Simulation summary

A Zn atom (with a share of the trapped electrons; neighbours O at 1.92, 1.97 and 2.11 Å; nearest metal Zn at 2.38 Å; 1.75 Å from the defect) at an O vacancy (charge 0; the missing O was bonded to 4 Zn; nearest metals Zn at 1.6 Å, Zn at 1.7 Å, Zn at 1.9 Å, Zn at 2.4 Å and Zn at 3.1 Å) in a-Ga-Zn-O (cation ratio Ga:Zn = 1:5) was studied in LAK on r2SCAN geometries (remark: such values missed their lab check; a learned potential made the glass), where its ⁶⁷Zn quadrupole coupling constant (C_Q) equals 20.9 MHz and its quadrupole asymmetry parameter η equals 0.21. A Zn atom (bonded to 4 O at 1.93 to 2.16 Å) (the lower in coupling of 2 such) in amorphous InGaZnO_x (In/Ga/Zn molar ratio 2/1/3) (defect-free quenched configuration #6) was studied in LAK on r2SCAN geometries (remark: such values missed their lab check; a learned potential made the glass), where its ⁶⁷Zn quadrupole coupling constant (C_Q) equals -19.5 MHz. A Zn atom (bonded to 4 O; 3.08 Å from the defect) at an O vacancy holding two H (charge +2; as one H on metal and a hydroxyl; the missing O was bonded to 1 In and 2 Zn; nearest metals Zn at 1.9 Å, Zn at 2.0 Å, In at 2.2 Å, Zn at 2.7 Å and Zn at 3.1 Å) in amorphous In-Ga-Zn oxide (In:Ga:Zn = 5:1:6) was studied in r²SCAN (remark: such values missed their lab check; a learned potential made the glass), where its ⁶⁷Zn quadrupole coupling constant (C_Q) equals 22.4 MHz and its quadrupole asymmetry parameter η equals 0.41. A Zn atom (bonded to 4 O at 1.94 to 2.02 Å) in amorphous InGaZnO_x (In/Ga/Zn molar ratio 1/3/6) (defect-free quenched configuration #5) was studied in r2SCAN with semicore states (remark: such values missed their lab check; a learned potential made the glass), where its ⁶⁷Zn quadrupole coupling constant (C_Q) equals 18.4 MHz. A Zn atom (bonded to 4 O; 3.23 Å from the defect) at an O vacancy with one H 2.4 Å away (charge -1; as H on metal; the missing O was bonded to 1 Ga and 2 Zn; the metals nearest to the vacant site are Ga at 1.4 Å, Zn at 1.6 Å, Zn at 1.7 Å, Ga at 3.3 Å and Ga at 3.4 Å) in a-Ga-Zn-O (cation ratio Ga:Zn = 1:1) was studied in LAK on r2SCAN geometries (remark: such values missed their lab check; a learned potential made the glass; metals trap two of the electrons), where its ⁶⁷Zn quadrupole coupling constant (C_Q) equals 19.1 MHz. Within r2SCAN with semicore states, a Zn atom (bonded to 3 O at 1.84 to 2.01 Å) in a-Ga-Zn-O (cation ratio Ga:Zn = 1:2) (defect-free quenched configuration #7) (remark: such values missed their lab check; a learned potential made the glass) is found to have a ⁶⁷Zn quadrupole coupling constant (C_Q) of 54.6 MHz. Within HSE06 on r2SCAN geometries, a Zn atom (bonded to 4 O; 2.15 Å from the defect) at an O vacancy (charge +2; the missing O was bonded to 5 Zn; nearest metals Zn at 2.0 Å, Zn at 2.1 Å, Zn at 2.1 Å, Zn at 2.5 Å and Zn at 2.5 Å) in amorphous In-Zn oxide (In:Zn = 1:2) (remark: such values missed their lab check; a learned potential made the glass; includes a lasting rearrangement of the glass) is found to have a ⁶⁷Zn quadrupole coupling constant (C_Q) of 23.0 MHz. A Zn atom (with a share of the trapped electrons; neighbours O at 1.99, 2.02 and 2.05 Å; nearest metal In at 2.74 Å; 3.77 Å from the defect) at interstitial H (charge -1; as a hydroxyl; nearest metals Zn at 2.4 Å, Zn at 2.5 Å, Zn at 2.7 Å, Zn at 2.8 Å and In at 2.8 Å) in amorphous In-Zn oxide (In:Zn = 1:5) was studied in HSE06 on r2SCAN geometries (remark: such values missed their lab check; a learned potential made the glass; it may ionize in a larger cell; metals trap two of the electrons, and in HSE06 such forms are almost never as stable as charge +1; includes a lasting rearrangement of the glass), where its ⁶⁷Zn quadrupole coupling constant (C_Q) equals 14.0 MHz and its quadrupole asymmetry parameter η equals 0.09. Within LAK on r2SCAN geometries, a Zn atom (bonded to 4 O; 2.87 Å from the defect) at interstitial H (charge -1; as a hydroxyl; nearest metals Zn at 2.4 Å, In at 2.5 Å, Zn at 2.8 Å, Zn at 2.8 Å and Zn at 2.9 Å) in a-In-Zn-O (cation ratio In:Zn = 2:1) (remark: such values missed their lab check; a learned potential made the glass; it may ionize in a larger cell; metals trap two of the electrons, and in HSE06 such forms are almost never as stable as charge +1; includes a lasting rearrangement of the glass) is found to have a ⁶⁷Zn quadrupole coupling constant (C_Q) of 11.7 MHz. Within HSE06 on r2SCAN geometries, a Zn atom (bonded to 5 O; 3.98 Å from the defect) at an O vacancy with one H 2.2 Å away (charge -1; as H on metal; the missing O was bonded to 1 In and 3 Zn; the metals nearest to the vacant site are Zn at 1.6 Å, In at 1.9 Å, Zn at 2.1 Å, Zn at 2.2 Å and Zn at 3.2 Å) in a-In-Zn-O (cation ratio In:Zn = 1:3) (remark: such values missed their lab check; a learned potential made the glass; the structure isn't a minimum in HSE06; it may ionize in a larger cell; metals trap two of the electrons, and in HSE06 such forms are almost never as stable as charge +1) is found to have a ⁶⁷Zn quadrupole coupling constant (C_Q) of 17.6 MHz.